| compound | system | functional | remark | gallium-71 quadrupolar coupling C_Q [MHz] | quadrupole asymmetry parameter η |
|---|---|---|---|---|---|
| melt-quenched amorphous InGaZnO4 (quench rate 270 K/ps) | Ga atom (neighbours O at 1.84, 1.86, 2.09 and 2.16 Å; H at 1.66 Å; nearest metal In at 3.03 Å; 1.66 Å from the defect) at an O vacancy holding one H (charge +1; as H on metal; the missing O was bonded to 2 In and 1 Ga; nearest metals Ga at 1.9 Å, In at 2.3 Å, In at 2.6 Å, Zn at 2.8 Å and In at 3.1 Å) | r2SCAN | such values missed their lab check; a learned potential made the glass | 21.2 | 0.45 |